Calculated properties

Task: estimate the r²SCAN result for monoclinic Li5NbO5 (lithium niobium oxide) in C2/m, No. 12.
Answer: mean net atomic charge of Li from Bader analysis 0.89 e, mean net atomic charge of Nb from Bader analysis 2.86 e and mean net atomic charge of O from Bader analysis -1.47 e